{"compound": "C8H5N5", "space_group": "P-1", "method": "r2SCAN+rVV10", "C11 [GPa]": 18.1, "C12 [GPa]": 11.8, "C13 [GPa]": 9.3, "C22 [GPa]": 24.1, "C23 [GPa]": 7.7, "C33 [GPa]": 21.5}
{"compound": "orthorhombic C5H6O2", "space_group": "No. 19", "method": "r2SCAN+rVV10", "effective hole mass parallel to a [m0]": 7.1, "effective hole mass parallel to b [m0]": 11, "effective hole mass along the crystallographic c axis [m0]": 26}
{"compound": "tetragonal La4MgZn5", "space_group": "No. 123", "method": "DFT (r2SCAN)", "remark": "metallic, and in good metals electrons carry most of the heat", "K/G": 2.33, "longitudinal speed of sound [km s⁻¹]": 3.56, "transverse elastic wave velocity vt [km s⁻¹]": 1.86, "Debye sound velocity vD [km s⁻¹]": 2.08, "Debye characteristic temperature [K]": 212, "minimum lattice thermal conductivity [W m-1 K-1]": 0.48}
{"compound": "Rb4Cd3SnBr12", "space_group": "Im-3m", "method": "r2SCAN+rVV10", "average QTAIM charge of Rb [e]": 0.89, "average QTAIM charge of Cd [e]": 1.08, "average QTAIM charge of Sn [e]": 1.24, "average QTAIM charge of Br [e]": -0.67}
{"compound": "orthorhombic Ag3Sc2Sn3", "space_group": "No. 47", "method": "DFT (r2SCAN)", "hyperbolic bandwidth [eV]": 0.00, "mean imaginary part of the interband dielectric function from 800 to 2500 nm": 44}
{"compound": "Mg9GaSn2", "space_group": "P4/mmm", "method": "DFT (r2SCAN)", "Fermi-level density of states [per eV per atom]": 0.32}
{"compound": "monoclinic K2PbTe4Zr", "space_group": "No. 10", "method": "r2SCAN+rVV10", "EFG tensor eigenvalue Vzz for Pb [×10²¹ V/m²]": 4.93, "ηQ(Pb)": 0.13, "EFG tensor eigenvalue Vzz for Zr [×10²¹ V/m²]": -5.86, "ηQ(Zr)": 0.04, "Zr quadrupolar coupling constant CQ (absolute value) [MHz]": 24.9, "highest ν_NQR(Zr) [MHz]": 7.48}
{"compound": "orthorhombic CuRhSr", "space_group": "No. 74", "method": "DFT (r2SCAN)", "average QTAIM charge of Sr [e]": 1.25, "average QTAIM charge of Rh [e]": -0.94, "average QTAIM charge of Cu [e]": -0.31}
{"compound": "Ti4BiN", "space_group": "Cmcm", "method": "DFT (r2SCAN)", "Ti 3d orbital occupancy per atom": 2.8, "mean energy of the filled titanium 3d states measured from the Fermi level [eV]": -1.81, "Bi 6s orbital occupancy per atom": 1.7, "mean energy of the filled bismuth 6s states measured from the Fermi level [eV]": -11.88, "Bi 6p orbital occupancy per atom": 3.9, "mean energy of the filled bismuth 6p states measured from the Fermi level [eV]": -3.58}
{"compound": "monoclinic C17H14AgClN2O5", "space_group": "No. 11", "method": "r2SCAN+rVV10", "energy above hull (E_hull) [meV/atom]": 538, "E_coh per atom [eV/atom]": 4.78, "density ρ [g/cc]": 1.85}
{"compound": "Y2ScPtAu2In3", "space_group": "Amm2", "method": "DFT (r2SCAN)", "imaginary part of the dielectric constant due to interband transitions at 3 eV": 13, "imaginary part of the dielectric constant due to interband transitions at 5 eV": 7.3}
{"compound": "monoclinic Cl6Cu2Fr2K", "space_group": "No. 12", "method": "r2SCAN+rVV10", "magnitude of the spin contribution to the copper magnetic moment in the presence of SOC [Bohr magnetons]": 0.34, "total spin moment (SOC included) [μB per formula unit]": 1.00}